Computed values

rubidium hydroxide (Cmcm, orthorhombic) / DFT (PBE) / electron effective mass m* 0.47 mₑ
SiO2 (C2/c), -0.8% uniaxial strain along [001] / PW91 / electron effective mass m* 0.55 mₑ [expt.: SiO2 (amorphous): electron mass = 0.5 m_e (film, tunnelling effective mass, thermally grown thin oxide, Fowler-Nordheim tunnelling)]
SrFe₂HfO₆ (R3, rhombohedral), +3% (0001) biaxial strain, out-of-plane dimension fixed / optB88-vdW (remark: doubtful) / electron effective mass m* 4.32 mₑ
Mg₂Zn₅O₇ (Cm, monoclinic) / DFT (PBE) / electron effective mass m* 0.21 mₑ
TiSn2SiO8 (Cmm2) / r2SCAN meta-GGA / electron effective mass m* 1.51 mₑ
GeTiO4 (P63mc) / r2SCAN+D3(BJ) / electron effective mass m* 4.17 mₑ
beta-Si3N4 (P63/m), at 9 GPa / GFN1-xTB (tight binding) / electron effective mass m* 1.23 mₑ [expt.: Si3N4 (amorphous): electron mass = 0.5 m_e (film, approximate value)]
SrPbZrTiO₆ (F4̄3m, cubic) / SCAN (remark: doubtful) / electron effective mass m* 0.73 mₑ
Mo₂SeTe₃ (P3m1, trigonal), biaxially strained by +1.2% in the (0001) plane / DFT-LDA (remark: doubtful) / electron effective mass m* 0.83 mₑ
TaSbO5 (Amm2) / LDA+U / electron effective mass m* 0.45 mₑ
B₃Sb₂As (Imm2, orthorhombic) / DFT (PBEsol) / electron effective mass m* 0.30 mₑ
pyrite-type RuS2 (Pa-3), at 9 GPa / r2SCAN meta-GGA / electron effective mass m* 0.35 mₑ
H2HfWO6 (R-3) / DFT (PBE) / electron effective mass m* 0.65 mₑ
HfZrGeSnO₈ (I4̄, tetragonal) / mBJ (remark: doubtful) / electron effective mass m* 1.95 mₑ
Sr₂InVO₆ (Fm3̄m, cubic), +0.75% shear deformation between [110] and [001] / r2SCAN meta-GGA (remark: doubtful) / electron effective mass m* 2.30 mₑ
TiSn₂S₆, 2D sheet, +2.25% equibiaxial in-plane strain / DFT (PBEsol) (remark: doubtful: the k-points may have missed a band edge, or a crossing of bands) / electron effective mass m* 0.92 mₑ